Simulation summary

At the SevenNet-0 (machine-learned potential) level, TiPdGe (F-43m) shows a lowest ω_opt(Γ) (< 0 if imaginary) of 162.8 1/cm. According to PET-OMat-S (machine-learned potential), Rb4Mg2SnSi (Amm2) has a lowest ω_opt(Γ) (< 0 if imaginary) of 40.85 1/cm. At the PET-OMat-S (machine-learned potential) level, cubic GaPdRhTi (F-43m) shows a lowest ω_opt(Γ) (< 0 if imaginary) of 81.47 1/cm. At the DFT (PBEsol) level, tetragonal SnGa₂CdAs₄ (I-42m) shows a lowest ω_opt(Γ) (< 0 if imaginary) of 53.94 1/cm. According to PET-OMat-S (machine-learned potential), monoclinic Sn₄Ag₂Pt (C2/m) has a lowest ω_opt(Γ) (< 0 if imaginary) of 45.64 1/cm. According to DFT (PBEsol), orthorhombic AlCoRuTi (Pmmm) has a lowest ω_opt(Γ) (< 0 if imaginary) of 198.8 1/cm. At the r2SCAN+D3(BJ) level, CuGaSeTe (R3m) shows a lowest ω_opt(Γ) (< 0 if imaginary) of -46.43 1/cm. According to PET-MAD-S 1.6 (machine-learned potential), orthorhombic BiAgRbCs (Amm2) has a lowest ω_opt(Γ) (< 0 if imaginary) of 29.43 1/cm. At the MACE-MPA-0 (machine-learned potential) level, tetragonal RhLi₃O₄ (I4/mmm) shows a lowest ω_opt(Γ) (< 0 if imaginary) of -181.9 1/cm. At the DFT (PBEsol) level, monoclinic Pb₃Ru₇ (C2/m) shows a lowest ω_opt(Γ) (< 0 if imaginary) of -106.2 1/cm. At the MACE-MPA-0 (machine-learned potential) level, monoclinic Cu₅Ni₂Ru (C2/m) shows a lowest ω_opt(Γ) (< 0 if imaginary) of 103.5 1/cm. At the rVV10 level, C2Cl4N3As (Cmcm) shows a lowest ω_opt(Γ) (< 0 if imaginary) of 35.88 1/cm.